{"formula": "BaCe2FeS5", "sg": "I4/mcm", "case": "(213) surface, ending in BaFeS over Ce, from the bulk band edges", "xc": "r2SCAN", "ionization energy [eV]": 3.52}
{"formula": "(Sc0.625Lu0.375)2O3", "sg": "No. 206", "case": "randomly substituted solid solution", "xc": "r2SCAN", "formation energy [eV/atom]": -3.84}
{"formula": "C40 tantalum disilicide", "sg": "No. 180", "case": "dilute Sc impurity", "xc": "r2SCAN", "remark": "it replaces Ta", "heat of solution at saturation [eV]": 0.64, "change of volume [Å³ per solute atom]": 4.0, "strongest binding with a neighbouring vacancy [eV]": 0.03}
{"formula": "BaS3", "sg": "P21212", "case": "(010) surface, ending in half a plane of S over S", "xc": "r2SCAN+rVV10", "surface energy [J/m2]": 0.46}
{"formula": "hafnium zirconate (HfZrO4)", "sg": "No. 4", "case": "vacancy on the hafnium sublattice, in the growth limit that most favours this defect", "xc": "r2SCAN with HSE06 band edges", "remark": "further charges may be stable", "formation energy with Fermi level in mid gap [eV]": 2.24}
{"formula": "CsCl-type TaW (111)", "case": "outermost layer half a layer of W, subsurface Ta", "xc": "r2SCAN", "tensile surface stress averaged over directions [N/m]": 2.5}
{"formula": "Sc12Ni6Ge", "sg": "Im-3", "xc": "r2SCAN", "magnetisation [T]": 0.027, "spin polarisation at Fermi level [%]": -25}
{"formula": "pseudocubic Si3P4", "sg": "P-43m", "case": "interstitial P, in the growth that favours it most", "xc": "r2SCAN with HSE06 band edges", "remark": "further charges may be stable", "formation energy with Fermi level at valence band top (charge +5) [eV]": 1.23, "formation energy with Fermi level at valence band top (charge +4) [eV]": 1.10, "formation energy with Fermi level at valence band top (charge +3) [eV]": 1.01, "formation energy with Fermi level at valence band top (charge +2) [eV]": 1.59, "formation energy with Fermi level at valence band top (charge +1) [eV]": 2.20, "formation energy with Fermi level at valence band top (charge 0) [eV]": 3.17}
{"formula": "BaCo0.25Mg0.75F4", "sg": "No. 36", "case": "randomly substituted solid solution", "xc": "r2SCAN+U", "formation energy [eV/atom]": -3.85}
{"formula": "AsCdPSi", "sg": "No. 24", "case": "vacancy on the cadmium sublattice", "xc": "DD-RSH-CAM", "transition level above valence band (+2/0) [eV]": 0.08, "transition level below conduction band (+2/0) [eV]": 1.76, "transition level above valence band (0/-2) [eV]": 0.41, "transition level below conduction band (0/-2) [eV]": 1.44}
{"formula": "gadolinium zirconium oxide Gd2ZrO5", "sg": "No. 63", "case": "(110) slab, outermost layer 2 O, subsurface O", "xc": "r2SCAN", "moment within spheres of topmost atoms (Gd) [μB]": 6.81}
{"formula": "AuGaS2", "sg": "Cc", "case": "interstitial Au", "xc": "r2SCAN with HSE06 band edges", "transition level above valence band (+1/-1) [eV]": 1.47, "transition level below conduction band (+1/-1) [eV]": 0.68}
{"formula": "Tc2MnBe16", "sg": "R3m", "case": "neutral Be vacancy, site 3a at 0 0 0.78, Be-rich", "xc": "r2SCAN", "formation energy [eV]": 0.73}
{"formula": "Ba2O17P6 (10-1)", "sg": "No. 4", "case": "outermost layer O (out of BaO), subsurface half a layer of O, half a layer of O, P, O, Ba (out of BaO) and O, from the bulk band edges", "xc": "HSE06", "ionization energy [eV]": 10.04}
{"formula": "CdGaSbSe", "sg": "No. 160", "case": "antimony antisite on the selenium site, in the growth limit that most favours this defect", "xc": "r2SCAN+rVV10 with HSE06 band edges", "formation energy with Fermi level at valence band top (charge 0) [eV]": 0.86, "formation energy with Fermi level at valence band top (charge -1) [eV]": 0.89}
{"formula": "L12 HfIr3 (110)", "case": "outermost layer 2 Ir, subsurface HfIr and, on the other side, outermost layer HfIr, subsurface 2 Ir", "xc": "r2SCAN", "mean surface energy [J/m²]": 2.97, "mean tensile surface stress averaged over directions [N/m]": 2.1}
{"formula": "C-type yttrium(III) oxide", "case": "fluorine substituting for oxygen complexed with a vacancy on the yttrium sublattice", "xc": "r2SCAN", "metastable transition level above valence band (0/-1) [eV]": 0.65, "metastable transition level above valence band (-1/-2) [eV]": 0.70}
{"formula": "Cd2P2O7", "sg": "P-1", "case": "(001) surface, ending in 2 O over CdO, from the bulk band edges", "xc": "r2SCAN", "ionization energy [eV]": 8.09}
{"formula": "BiMnO5P", "sg": "No. 14", "xc": "r2SCAN+U", "net magnetic moment [μB/atom]": 0.00}
{"formula": "neodymium ruthenium oxide Nd3RuO7", "sg": "No. 38", "case": "(110) slab, outermost layer half a layer of O, subsurface O and O, from the bulk band edges", "xc": "r2SCAN", "remark": "4f levels left out", "electron affinity [eV]": 4.61}
{"formula": "double perovskite Ca2INaO6", "case": "chlorine substituting for oxygen, position 4e, fractional coordinates 0.26, 0.73, 0.43, with the crystal's decomposition phases as atomic reservoirs", "xc": "r2SCAN with HSE06 band edges", "formation energy with Fermi level at valence band top (charge +1) [eV]": 0.60, "formation energy with Fermi level at valence band top (charge 0) [eV]": 3.77, "formation energy with Fermi level at valence band top (charge -1) [eV]": 7.40}
{"formula": "alpha-aluminium oxide", "sg": "No. 167", "case": "carbon substituting for aluminum complexed with germanium substituting for aluminum", "xc": "HSE06", "remark": "C_Al–Ge_Al(-4) can rearrange into a lower defect; C_Al–Ge_Al(-4) has rearranged away from the named sites; the host may rearrange around C_Al–Ge_Al(-4); C_Al–Ge_Al(-4) may not be converged", "metastable transition level above valence band (-4/-5) [eV]": 7.85, "metastable transition level below conduction band (-4/-5) [eV]": 0.25}
{"formula": "zincblende GeSi", "case": "arsenic substituting for silicon complexed with phosphorus substituting for silicon, ordered alloy", "xc": "HSE06", "remark": "As_Si–P_Si(+1) can rearrange into a lower defect; As_Si–P_Si can rearrange into a lower defect; shallow levels aren't counted", "lowest stable charge [e]": 1}
{"formula": "ZnBeTe2", "sg": "Pmn21", "case": "(010) surface, ending in ZnTe over BeTe", "xc": "r2SCAN+rVV10", "surface energy [J/m2]": 0.49}